Calculated properties

1. Pd₆FeSb in P4/mmm, #123: LDA density of states N(E) averaged over approximately E_F ± 0.2 eV 0.760 states/eV per atom, near-E_F spin polarization -45.99 %, maximum site-projected spin moment 3.215 μB
2. RbClF₆ in R-3m, #166: SevenNet-0 (machine-learned potential) (remark: doubtful: it relaxed to a cell whose proportions differ from the given one's by over 8%) G_Hill 2.17 GPa, VRH-averaged elastic modulus E 6.05 GPa, elastic stiffness coefficient c11 12.40 GPa, elastic stiffness coefficient c12 5.43 GPa, elastic stiffness coefficient c13 7.61 GPa, elastic stiffness coefficient c33 23.67 GPa
3. CuFeBi in P4/nmm: SCAN+rVV10 (remark: doubtful: it includes the strain energy of another functional's geometry) ΔH_f 0.2 eV per atom
4. PbSr₂S₃ in Immm, #71: evGW0@PBEsol calculated band-gap energy 2.9 eV
5. ScInTe3 in Cmc21: MACE-MPA-0+D3(BJ) (machine-learned potential) K_0 24 GPa
6. C₁₀H₁₀F₆ClN₂P in C2/m, #12, +1.5% shear, axes [100] and [010]: rVV10 (remark: doubtful) conduction-band effective mass 3.73 mₑ
7. Lu2Fe2O3Se2 in I4/mmm: PBEsol volume 15 A^3/atom
8. HfMoZr4N6 in Pm, +2.4% uniaxial strain along [001], other dimensions held: MACE-MPA-0 (machine-learned potential) strain-induced change in total energy 7.688 meV atom⁻¹, uniaxial stress (tension positive) 8.403 GPa